DFT results

antiparallel bilayer of H-WTe2 on HfS2 midway between AbC AcA and AbC BaB stacking, bottom-up stacking notation, uppercase anions, strained into a commensurate 1×1 cell by LDA (remark: not checked against measurements; rough, as the gap is nearly or fully closed) -> energy relative to AbC AcA stacking 39.15 meV per unit cell, interlayer spacing between the facing atomic planes 3.199 Å, electrostatic potential step (vacuum above minus below) 500.2 mV